First-principles data

Q: What does r2SCAN+rVV10 give for a Si atom (in C3H9Si; bonded to 3 C, and to O of the surface) of the adsorbed product of the step O-H* + SiMe3(NMe2) → O-SiMe3* + HNMe2 on OH-terminated Si(111) (one OH per surface Si atom) (adsorbate coverage of 0.87 per nm²) (remark: an idealized termination; the product may have lower forms)?
A: The distance from Si to its nearest bonded C neighbour is 1.86 Å, the max. Si-C bond distance is 1.87 Å, the d(Si–O_surf) is 1.65 Å and the height h above the top non-H atom of the adsorbate-free slab is 1.7 Å.